Ni3AuSb8 (space group R-3), neutral Sb-on-Ni antisite, 48-atom cell by DFT-r2SCAN → DOS near EF (about ±0.4 eV) 0.380 states/eV per atom
triclinic In2Pt3PdCa4 (space group P1) by DFT-HSE06 → DOS near EF (about ±0.4 eV) 0.302 states/eV per atom, E_mix (ref. Ca2Pt2In and Ca2Pd2In, both C2/c) -1.395 meV atom⁻¹
tetragonal NbTa2TiC4 (space group P4/mmm), neutral Ta-on-Nb antisite (Ta(Nb)), periodic cell with 32 atoms by DFT-HSE06 → DOS near EF (about ±0.4 eV) 0.259 states/eV per atom
monoclinic ordered Ba0.5Sr0.5IrRh2In4 (space group P2/m) by DFT-PBEsol → DOS near EF (about ±0.4 eV) 0.526 states/eV per atom, arithmetic mean of the Voigt and Reuss shear moduli 41.94 GPa, E_VRH 106.5 GPa, highest zone-center phonon frequency of the computed cell 210.3 cm^-1, E_mix (ref. BaIrRh2In4 and SrIrRh2In4, both R-3m) 1.292 meV atom⁻¹, ν_VRH 0.269
monoclinic Pd5Mn2Mg (space group C2/m), Cd atom occupying a Pd lattice site (Cd(Pd)) (next to 2 Mg, 4 Mn and 6 Pd), 1-in-20 replacement by DFT-HSE06 → DOS near EF (about ±0.4 eV) 0.257 states/eV per atom, total magnetization of the cell 0.095 Bohr magnetons, largest atomic spin magnetic moment 4.440 Bohr magnetons
MoSi2-type PdTi2 (space group I4/mmm), Pt atom occupying a Pd lattice site (Pt(Pd)), 20% Pt-doped by DFT (LDA) → DOS near EF (about ±0.4 eV) 0.787 states/eV per atom
monoclinic Au11CuSi2 (space group Cm), near configuration by DFT-PBEsol → DOS near EF (about ±0.4 eV) 0.314 states/eV per atom, pairwise interaction energy ΔE_int (positive = repulsive) 0.057 eV
Rh3CuAl4 (space group Pmmm) by DFT-PBEsol → DOS near EF (about ±0.4 eV) 0.362 states/eV per atom
hexagonal AlNiPdHf (space group P63mc), neutral vacancy on the Ni sublattice (V(Ni)), periodic cell with 32 atoms by r²SCAN+rVV10 → DOS near EF (about ±0.4 eV) 0.512 states/eV per atom
trigonal Nb2CSe2 (space group P-3m1) by rVV10 → DOS near EF (about ±0.4 eV) 0.256 states/eV per atom
cubic Pd3Rh (space group Pm-3m), neutral interstitial H (H(i)), periodic cell with 32 atoms by r²SCAN+SOC → DOS near EF (about ±0.4 eV) 1.523 states/eV per atom
tetragonal PdPt4V5 (space group P4/mmm), Au atom occupying a Pt lattice site (Au(Pt)) (site 2 of 2), 12.5% Au-doped by BEEF-vdW → DOS near EF (about ±0.4 eV) 1.016 states/eV per atom